DFT results

Formula  Space group  Functional  ΔE<sub>f</sub> [eV per atom]
tetragonal AlGa<sub>3</sub>N<sub>4</sub>  I-42m, no. 121  DFT-r2SCAN  -0.89